Q: What does HISS+SOC give for ReBa2H7 (Cm) ((001) in-plane biaxial strain of +1.6%)?
A: The calculated band-gap energy is 2.66 eV.

Q: What does HSE06 give for 2H delafossite cuprous aluminate ((11-20) in-plane biaxial strain of -1%)?
A: The calculated band-gap energy is 3.62 eV.

Task: estimate the HSE06 result for In2SrI4 (C2/m) (under 4 GPa pressure).
Answer: calculated band-gap energy 2.14 eV

Q: What does HSE06 give for Sr6AsN (C2/m)?
A: The calculated band-gap energy is 0.00 eV.

Task: estimate the evGW0@r²SCAN result for half-Heusler PdYSb (F-43m).
Answer: calculated band-gap energy 0.64 eV

Task: estimate the HSE06 result for MgP3 (R-3m).
Answer: calculated band-gap energy 0.00 eV

Q: What does HSE06 give for Li2NaRbSe2 (P4mm)?
A: The calculated band-gap energy is 2.86 eV.

Q: What does TM give for Ruddlesden-Popper barium orthostannate (I4/mmm) (under biaxial strain of +1.6% in the (001) plane, other dimensions fixed)?
A: The calculated band-gap energy is 2.69 eV.

Q: What does LAK give for Sr3Zn2P4 (C2/m) (on the lattice of Ba3Zn2P4)?
A: The calculated band-gap energy is 0.30 eV.

Q: What does HSE06 give for Cd3MgBa2Ge4 (C222) (under biaxial strain of +1% in the (001) plane, other dimensions fixed)?
A: The calculated band-gap energy is 0.00 eV.

As measured, unstrained AuTi3 (A15, Pm-3n) has a band gap of 0 eV (a metal, no gap).
Task: estimate the HISS result for AuTi3 (I4/mmm) (lattice parameters set to Ti3Cu values).
Answer: calculated band-gap energy 0.00 eV

Task: estimate the HSE06 result for MgZn3Si4As8 (P1).
Answer: calculated band-gap energy 1.78 eV